DFT results

According to r²SCAN+rVV10, the band of the O-H stretch of OH bonded to Si (4 modes per cell) on OH/H-terminated Si(100)-(2×1) (one of each per dimer, all OH on the same side of the dimer row) (1.2 nm² cell) has a mean length of the stretching bonds of 0.963 Å and a Cartesian force constant between the bond's two atoms (along the bond) of 49.2 eV/Å².

According to r²SCAN+rVV10, the band of the symmetric Ru-C stretch of CH bonded to two C and Ru (one mode per cell) at the reacting site after the step O-H* + RuCp2 → O-Ru(C5H5)* + CpH on hydroxylated α-cristobalite SiO₂(101) (single silanols, 4.9 OH/nm²) (1.6 nm² cell) (remark: the product may have lower forms) has a mean length of the stretching bonds of 2.116 Å and a Cartesian force constant between the bond's two atoms (along the bond) of 8.6 eV/Å².